Simulation summary

When a neutral As vacancy defect in a sheet of As1 Ge1 Se1 (24-atom cell) is calculated with DFT-PBEsol, the z_max − z_min of the atomic positions is 3.717 Å, the average outward relaxation of the first-neighbor shell around the defect is -0.036 Å and the displacement d_max of the most displaced host atom is 0.832 Å.